Computed values

rev-vdW-DF2 run on reaction Hf(N(CH3)2)3N* + H* → Hf(N(CH3)2)2N* + HN(CH3)2* on Hf/N-terminated HfN(100) (remark: a much lower path may exist) finished: length of the breaking Hf-N bond in the transition state = 2.80 Å, N–H distance in the transition state, forming bond = 1.41 Å, magnitude of the imaginary vibrational wavenumber at the saddle point, slab kept rigid = 1308 cm-1, net charge on the adsorbate at the saddle point (Bader partitioning) = -0.91 e, zero-point energy correction to the forward activation energy = 0.03 eV